When Ar at an interstitial site in cubic SrTiO₃ is calculated with r2SCAN with HSE06 band edges (remark: the carriers may be the host's own; a lower state may be missing; the guest may have taken a host atom's site), the E_ZPL (electron capture, initial charge +1) is 1.92 eV, the reorganisation energy λ for electron capture by a centre of charge +1 is 1.64 eV, the average vibrational quantum for electron capture by a centre of charge +1 is 70 meV, the HR factor S, lower limit (e⁻ capture, charge state +1) is 23.2 and the classical ΔEb for nonradiative electron capture at charge +1 is 0.01 eV. We ran r2SCAN with HSE06 band edges on Au on Dy's site in Dy2O3 (Ia-3) (on the 24d site with 6 O neighbours at a mean 2.28 Å) (remark: may be too deep) and found that its E_ZPL (electron capture, initial charge -1) is 2.88 eV, its reorganisation energy λ for electron capture by a centre of charge -1 is 1.43 eV, its average vibrational quantum for electron capture by a centre of charge -1 is 48 meV, its HR factor S, lower limit (e⁻ capture, charge state -1) is 29.8, its classical ΔEb for nonradiative electron capture at charge -1 is 0.37 eV and its emission FWHM at 300 K for electron capture in charge state -1 is 0.72 eV. We ran DD-RSH-CAM on Rh at the Ti position in ordered PbZr₀.₅Ti₀.₅O₃ (#160) (remark: the carriers may be the host's own; a charge may not be stable) and found that its ZPL (h⁺ capture at q = -2) is 3.31 eV, its lattice relaxation energy for hole capture by the -2 charge state is 1.37 eV, its mean phonon energy ħω for hole capture at q = -2 is 67 meV, its ΔEb (classical, nonradiative hole capture, q = -2) is 0.69 eV, its Eem (radiative h⁺ capture, initial charge -2) is 1.95 eV and its photoluminescence linewidth at 300 K for recombination of a valence-band hole with the defect in charge state -2 is 0.77 eV. When Be at the Mg position in MgAl₂O₄ spinel is calculated with DD-RSH-CAM, the E_ZPL (electron capture, initial charge +1) is 7.15 eV, the reorganisation energy λ for electron capture by a centre of charge +1 is 1.93 eV, the average vibrational quantum for electron capture by a centre of charge +1 is 74 meV, the HR factor S, lower limit (e⁻ capture, charge state +1) is 26.0, the classical ΔEb for nonradiative electron capture at charge +1 is 3.52 eV and the photoluminescence peak energy for radiative recombination of a conduction-band electron with the defect in charge state +1 is 5.21 eV.